First-principles data

gaseous B(SiH3)3, name: tris(silyl)borane | ωB97M-V//ωB97X-D3(BJ) | B 2p component of the MO hosting the attached electron after geometry relaxation of the anion: 68 % | H 1s component of the MO hosting the attached electron after geometry relaxation of the anion: 20 % | residual weight of the relaxed anion's extra-electron orbital after projecting out the occupied free-atom shells: 10 % | root-mean-square (RMS) radius of the orbital occupied by the extra electron in the geometry-optimized anion: 1.9 Å
gaseous BMe(NH2), name: amido(methyl)boron | ωB97M-V//ωB97X-D3(BJ) (remark: more diffuse functions might bind the anion more) | B 2p component of the MO hosting the attached electron after geometry relaxation of the anion: 43 % | B 2s component of the MO hosting the attached electron after geometry relaxation of the anion: 23 % | H 1s component of the MO hosting the attached electron after geometry relaxation of the anion: 12 % | residual weight of the relaxed anion's extra-electron orbital after projecting out the occupied free-atom shells: 17 % | root-mean-square (RMS) radius of the orbital occupied by the extra electron in the geometry-optimized anion: 2.2 Å
gaseous BH(OMe), name: hydrido(methoxo)boron | ωB97M-V//ωB97X-D3(BJ) | B 2p component of the MO hosting the attached electron after geometry relaxation of the anion: 53 % | B 2s component of the MO hosting the attached electron after geometry relaxation of the anion: 26 % | H 1s component of the MO hosting the attached electron after geometry relaxation of the anion: 5 % | O 2p component of the MO hosting the attached electron after geometry relaxation of the anion: 4 % | residual weight of the relaxed anion's extra-electron orbital after projecting out the occupied free-atom shells: 11 % | root-mean-square (RMS) radius of the orbital occupied by the extra electron in the geometry-optimized anion: 1.9 Å
gaseous BMeCl2, name: dichloro(methyl)borane | ωB97M-V//ωB97X-D3(BJ) (remark: the ion is at best metastable) | B 2p component of the MO hosting the attached electron after geometry relaxation of the anion: 46 % | Cl 3p component of the MO hosting the attached electron after geometry relaxation of the anion: 17 % | B 2s component of the MO hosting the attached electron after geometry relaxation of the anion: 14 % | H 1s component of the MO hosting the attached electron after geometry relaxation of the anion: 6 % | residual weight of the relaxed anion's extra-electron orbital after projecting out the occupied free-atom shells: 16 % | root-mean-square (RMS) radius of the orbital occupied by the extra electron in the geometry-optimized anion: 2.0 Å